Within GGA-PBEsol, the (112̄0) Cd3 Hg1 S2 Se2 surface in No. 160 (10.5 Å film) is found to have a surface energy σ of 0.33 J/m^2.
The (111) surface of NpO2 in Fm-3m (12.3 Å film) was studied in MACE-MPA-0 (machine-learned potential), where its surface energy σ equals 0.90 J/m^2.
Within HISS, the (110) Al1 Ni1 Rh2 surface in No. 225 (8.3 Å film) (remark: doubtful: it includes the strain energy of another functional's geometry) is found to have a surface energy σ of 1.66 J/m^2.
Within GGA-PBEsol, the (110) Cr1 Mo1 Nb1 Ta1 surface in No. 216 (4.4 Å film) is found to have a surface energy σ of 2.88 J/m^2.
the (100) Al5 Ba1 Zn2 surface in No. 71 (6.3 Å film) was studied in PET-MAD-S 1.6 (machine-learned potential), where its surface energy σ equals 0.71 J/m^2.
Within r²SCAN, the (101̄0) Hf1 Mo2 N3 surface in No. 182 (13.0 Å film) is found to have a surface energy σ of 2.46 J/m^2.
the (010) Cu1 O3 V1 surface in No. 8 (9.4 Å film) was studied in vdW-DF2 (remark: doubtful: it includes the strain energy of another functional's geometry), where its surface energy σ equals 0.80 J/m^2.
Within GGA-PBEsol, the (100) surface of CaRuGa2 in Pnma (7.3 Å film) is found to have a surface energy σ of 1.38 J/m^2.
the (100) S1 Sc1 Zr1 surface in No. 129 (3.6 Å film) was studied in GGA-PBEsol, where its surface energy σ equals 1.51 J/m^2.
the (101̄0) Co1 Ni2 Ru1 surface in No. 166 (5.9 Å film) was studied in optPBE-vdW (remark: doubtful: it includes the strain energy of another functional's geometry), where its surface energy σ equals 2.41 J/m^2.
the (101̄0) Pb2 S2 Sn1 Te1 surface in No. 164 (14.8 Å film) was studied in SCAN+rVV10 (remark: doubtful: it includes the strain energy of another functional's geometry), where its surface energy σ equals 0.33 J/m^2.
the (001) Ag1 Mg1 Sr1 surface in No. 62 (8.8 Å film) was studied in HSE (remark: doubtful: it includes the strain energy of another functional's geometry), where its surface energy σ equals 0.62 J/m^2.
Within EAM (force field), the (101) surface of WMo8 in I4/mmm (8.9 Å film) is found to have a surface energy σ of 2.57 J/m^2.
Within GAM, the (112̄0) Ag2 Ba1 Ca1 Zn2 surface in No. 164 (7.0 Å film) (remark: doubtful: it includes the strain energy of another functional's geometry) is found to have a surface energy σ of 0.54 J/m^2.
Within r2SCAN+SOC, the (010) Pd11 V1 surface in No. 65 (17.4 Å film) (remark: doubtful: it includes the strain energy of another functional's geometry) is found to have a surface energy σ of 1.68 J/m^2.
the (100) Cu2 Mg4 Y3 surface in No. 12 (7.7 Å film) was studied in r²SCAN, where its surface energy σ equals 0.95 J/m^2.